Computed values

DFT (LDA) predicts that Sc2PS (space group P4/mmm) (remark: doubtful) has a ΔE_mix vs. Fm-3m ScS and Fm-3m ScP of -47.42 meV/atom.